Calculated properties

NaTlO₂(101̄4) (R3̄m) on Na₂HgO₂(001) (I4/mmm) / r2SCAN+rVV10 / ideal work of separation: 1.04 J/m^2 / shortest film–substrate distance: 2.26 Å / interface dipole (ID): 1.48 eV
MoS₂(0001) (P6₃/mmc) on NaScO₂(0001) (R3̄m) / r2SCAN+rVV10 / ideal work of separation: 0.410 J/m^2 / shortest film–substrate distance: 3.03 Å / interface dipole (ID): 2.43 eV
Ra(110) (Im3̄m) on PtSi(011) (Pnma) / r2SCAN+rVV10 / ideal work of separation: 1.96 J/m^2 / shortest film–substrate distance: 3.18 Å / Φ(Ra) − Φ(PtSi): -2.69 eV
TiO₂(101) (I4₁/amd) on LiAlGe(110) (F4̄3m) / r2SCAN+rVV10 / ideal work of separation: 0.906 J/m^2 / shortest film–substrate distance: 1.82 Å / interface dipole (ID): 1.18 eV
Xe(111) (Fm3̄m) on GeSb₂Te₄(0001) (R3̄m) / r2SCAN+rVV10 / ideal work of separation: 0.176 J/m^2 / shortest film–substrate distance: 4.37 Å / interface dipole (ID): -0.133 eV
PbTiO₃(210) (P4mm) on Li₃TaO₄(001) (C2/c) / r2SCAN+rVV10 / ideal work of separation: 1.51 J/m^2 / shortest film–substrate distance: 1.86 Å / interface dipole (ID): -0.0482 eV
Cs₂SnCl₆(111) (Fm3̄m) on Ge(111) (Fd3̄m) / r2SCAN+rVV10 / ideal work of separation: 0.345 J/m^2 / shortest film–substrate distance: 2.27 Å / interface dipole (ID): -0.739 eV
F-43m InP(111)A on F-43m GaAs(111)B, fit 3 / r2SCAN+rVV10 / ideal work of separation: 2.41 J/m^2 / shortest film–substrate distance: 2.39 Å / interface dipole (ID): -0.544 eV